Q: What does r2SCAN molecular dynamics give for one impact of a neutral 35 eV Ar atom on F/Si(100)-(2×1) (two F per dimer, one on each atom) (incident along the normal, aimed at a point 0.1 Å from the highest Si atom, on a line that passes 0.59 Å from F 1.5 Å above the top and 0.10 Å from Si at the top, slab at 0 K, depths below the host's highest atom, negative above it) (remark: one trajectory, not a mean)?
A: The distance from the impinging particle to its closest neighbor after 33.1 fs of simulation time is 2.15 Å, the distance from the impinging particle to its closest neighbor after 45.2 fs of simulation time is 2.07 Å, the distance from the impinging particle to its closest neighbor after 70.8 fs of simulation time is 2.47 Å, the distance from the impinging particle to its closest neighbor after 111.2 fs of simulation time is 2.94 Å, the distance from the impinging particle to its closest neighbor after 186.1 fs of simulation time is 2.96 Å and the distance from the impinging particle to its closest neighbor after 216.1 fs of simulation time is 3.36 Å.

Task: estimate the r2SCAN molecular dynamics result for one impact of a neutral 75 eV Ar atom on ML MoS₂ (incident along the normal, aimed at a point 0.1 Å from the middle of the widest gap between the top atoms, on a line that passes 1.73 Å from S at the top and 1.87 Å from S at the top, slab at 0 K, depths below the host's highest atom, negative above it) (remark: one trajectory, not a mean).
Answer: distance from the impinging particle to its closest neighbor after 22.6 fs of simulation time 2.03 Å, distance from the impinging particle to its closest neighbor after 31.3 fs of simulation time 1.93 Å, distance from the impinging particle to its closest neighbor after 40.5 fs of simulation time 1.93 Å, distance from the impinging particle to its closest neighbor after 53.7 fs of simulation time 3.03 Å and distance from the impinging particle to its closest neighbor after 62.1 fs of simulation time 4.05 Å

Q: What does r2SCAN molecular dynamics give for one impact of a neutral 25 eV Ar atom on clean Mo(110) (incident along the normal, on a line that passes 0.87 Å from Mo at the top and 0.84 Å from Mo 2.1 Å below the top, slab at 0 K, depths below the host's highest atom, negative above it) (remark: one trajectory, not a mean)?
A: The distance from the impinging particle to its closest neighbor after 35.2 fs of simulation time is 1.82 Å, the distance from the impinging particle to its closest neighbor after 46.3 fs of simulation time is 1.97 Å, the distance from the impinging particle to its closest neighbor after 68.4 fs of simulation time is 2.68 Å, the distance from the impinging particle to its closest neighbor after 78.3 fs of simulation time is 3.26 Å, the distance from the impinging particle to its closest neighbor after 88 fs of simulation time is 3.79 Å and the distance from the impinging particle to its closest neighbor after 107.4 fs of simulation time is 4.61 Å.

Q: What does r2SCAN molecular dynamics give for one impact of a neutral 36 eV Ar atom on (0001)-oriented graphite (incident along the normal, aimed at a point 0.1 Å from the middle of the widest gap between the top atoms, on a line that passes 1.32 Å from C at the top and 1.36 Å from C at the top, slab at 0 K, depths below the host's highest atom, negative above it) (remark: one trajectory, not a mean)?
A: The distance from the impinging particle to its closest neighbor after 1 fs of simulation time is 3.43 Å, the distance from the impinging particle to its closest neighbor after 5.9 fs of simulation time is 2.85 Å, the distance from the impinging particle to its closest neighbor after 10.9 fs of simulation time is 2.30 Å, the distance from the impinging particle to its closest neighbor after 16.6 fs of simulation time is 1.89 Å, the distance from the impinging particle to its closest neighbor after 19.4 fs of simulation time is 1.82 Å and the distance from the impinging particle to its closest neighbor after 37.2 fs of simulation time is 2.44 Å.

Task: estimate the r2SCAN molecular dynamics result for one impact of a neutral 25 eV Ar atom on clean (-111) surface of monoclinic HfO₂ (incident along the normal, aimed at a point 0.1 Å from the highest atom, which is O, on a line that passes 0.10 Å from O at the top and 1.82 Å from Hf 0.9 Å below the top, slab at 0 K, depths below the host's highest atom, negative above it) (remark: one trajectory, not a mean).
Answer: distance from the impinging particle to its closest neighbor after 1.2 fs of simulation time 3.32 Å, distance from the impinging particle to its closest neighbor after 7.1 fs of simulation time 2.67 Å, distance from the impinging particle to its closest neighbor after 13.1 fs of simulation time 2.05 Å, distance from the impinging particle to its closest neighbor after 19.7 fs of simulation time 1.60 Å, distance from the impinging particle to its closest neighbor after 21.3 fs of simulation time 1.58 Å and distance from the impinging particle to its closest neighbor after 35.2 fs of simulation time 2.20 Å

Task: estimate the r2SCAN molecular dynamics result for one impact of a neutral 4 eV Xe atom on clean Pt(111) (incident at 45° from the normal, on a line that passes 0.94 Å from Pt at the top and 1.90 Å from Pt at the top, slab at 0 K, depths below the host's highest atom, negative above it) (remark: one trajectory, not a mean).
Answer: distance from the impinging particle to its closest neighbor after 1.3 fs of simulation time 4.47 Å, distance from the impinging particle to its closest neighbor after 27.2 fs of simulation time 3.91 Å, distance from the impinging particle to its closest neighbor after 53.6 fs of simulation time 3.36 Å, distance from the impinging particle to its closest neighbor after 80.1 fs of simulation time 2.86 Å, distance from the impinging particle to its closest neighbor after 107.3 fs of simulation time 2.46 Å and distance from the impinging particle to its closest neighbor after 125.1 fs of simulation time 2.37 Å

Q: What does r2SCAN molecular dynamics give for one impact of a neutral 25 eV Ne atom on GaN(0001), with three Cl for every four top Ga atoms (incident along the normal, on a line that passes 1.42 Å from Cl 1.8 Å above the top and 0.16 Å from Ga 0.1 Å below the top, slab at 0 K, depths below the host's highest atom, negative above it) (remark: one trajectory, not a mean)?
A: The distance from the impinging particle to its closest neighbor after 28.7 fs of simulation time is 1.51 Å, the distance from the impinging particle to its closest neighbor after 33.6 fs of simulation time is 1.58 Å, the distance from the impinging particle to its closest neighbor after 44.5 fs of simulation time is 1.84 Å, the distance from the impinging particle to its closest neighbor after 68.6 fs of simulation time is 2.19 Å, the distance from the impinging particle to its closest neighbor after 91.6 fs of simulation time is 2.47 Å and the distance from the impinging particle to its closest neighbor after 105.5 fs of simulation time is 3.56 Å.

Q: What does r2SCAN molecular dynamics give for one impact of a neutral 50 eV Ar atom on initially bare Cu(111), after adding 9.1 Cl per nm² (incident along the normal, aimed at a point 0.1 Å from the middle of the widest gap between the top atoms, on a line that passes 0.09 Å from Cu 0.5 Å below the top and 1.39 Å from Cu 2.5 Å below the top, slab at 0 K, depths below the host's highest atom, negative above it) (remark: the pseudopotentials make the closest collision's repulsion too high; one trajectory, not a mean)?
A: The distance from the impinging particle to its closest neighbor after 0.8 fs of simulation time is 3.73 Å, the distance from the impinging particle to its closest neighbor after 5 fs of simulation time is 3.34 Å, the distance from the impinging particle to its closest neighbor after 9.2 fs of simulation time is 2.69 Å, the distance from the impinging particle to its closest neighbor after 13.4 fs of simulation time is 2.04 Å, the distance from the impinging particle to its closest neighbor after 17.8 fs of simulation time is 1.42 Å and the distance from the impinging particle to its closest neighbor after 20.9 fs of simulation time is 1.22 Å.

Task: estimate the r2SCAN molecular dynamics result for one impact of a neutral 25 eV He atom on bare W(100) (incident along the normal, on a line that passes 1.29 Å from W at the top and 1.64 Å from W at the top, slab at 0 K, depths below the host's highest atom, negative above it) (remark: one trajectory, not a mean).
Answer: distance from the impinging particle to its closest neighbor after 61.2 fs of simulation time 3.55 Å

Task: estimate the r2SCAN molecular dynamics result for one impact of a neutral 25 eV Ar atom on NH₂- and NH-containing a-Si₃N₄ in a rearranged atomic configuration (incident along the normal, on a line that passes 1.32 Å from N 3.1 Å below the top and 1.86 Å from N 2.8 Å below the top, slab at 0 K, depths below the host's highest atom, negative above it) (remark: one trajectory, not a mean; a learned potential made the glass).
Answer: distance from the impinging particle to its closest neighbor after 1.2 fs of simulation time 3.04 Å, distance from the impinging particle to its closest neighbor after 7.1 fs of simulation time 2.95 Å, distance from the impinging particle to its closest neighbor after 13 fs of simulation time 3.00 Å, distance from the impinging particle to its closest neighbor after 19 fs of simulation time 2.52 Å, distance from the impinging particle to its closest neighbor after 25.2 fs of simulation time 2.05 Å and distance from the impinging particle to its closest neighbor after 33.8 fs of simulation time 1.64 Å

Q: What does r2SCAN molecular dynamics give for one impact of a neutral 50 eV Ar atom on non-crystalline SiO₂ having 1.4 free OH groups per nm² of surface (incident at 30° from the normal, on a line that passes 1.84 Å from O 1.0 Å below the top and 1.53 Å from O 2.8 Å below the top, slab at 0 K, depths below the host's highest atom, negative above it) (remark: one trajectory, not a mean; a learned potential made the glass)?
A: The distance from the impinging particle to its closest neighbor after 130.6 fs of simulation time is 3.57 Å.

Task: estimate the r2SCAN molecular dynamics result for one impact of a neutral 25 eV Ar atom on bare p(2×2)-reconstructed Si₀.₅Ge₀.₅(100) surface with buckled dimers (incident along the normal, aimed at a point 0.1 Å from the middle of the widest gap between the top atoms, on a line that passes 0.51 Å from Ge 2.9 Å below the top and 1.52 Å from Ge 4.3 Å below the top, slab at 0 K, depths below the host's highest atom, negative above it) (remark: one trajectory, not a mean).
Answer: distance from the impinging particle to its closest neighbor after 1.2 fs of simulation time 3.89 Å, distance from the impinging particle to its closest neighbor after 7.1 fs of simulation time 3.56 Å, distance from the impinging particle to its closest neighbor after 13 fs of simulation time 3.04 Å, distance from the impinging particle to its closest neighbor after 19 fs of simulation time 2.60 Å, distance from the impinging particle to its closest neighbor after 25.2 fs of simulation time 2.26 Å and distance from the impinging particle to its closest neighbor after 32.2 fs of simulation time 1.92 Å